At the DFT-PBEsol level, Co3Si in Pm-3m shows an electronic DOS in a window of about ±0.4 eV centered on the Fermi energy of 1.461 states/eV per atom, a spin polarization around the Fermi energy of -25.78 %, a Γ-point frequency of the computational cell's topmost phonon branch of 368.4 1/cm and a largest on-site spin moment of 0.377 μB.